DFT results

| formula | symmetry | system | method | remark | isotropic ⁷⁵As hyperfine coupling a [MHz] | axial ⁷⁵As hyperfine coupling b (A∥ = a + 2b) [MHz] |
|---|---|---|---|---|---|---|
| zinc-blende gallium arsenide | F$\bar{4}$3m | Be–vacancy complex (Be$_{Ga}$–V$_{As}$), charge -1, spin 1/2, about Cs symmetry, nucleus: As with 4 Ga at 2.44 to 2.49 Å, 2.49 Å from the atom with the most spin, mean of 2 alike | DD-PBE0 on HSE06 geometries | this charge is never the stable one; the isotropic part lacks core polarization | 117 | 16.2 |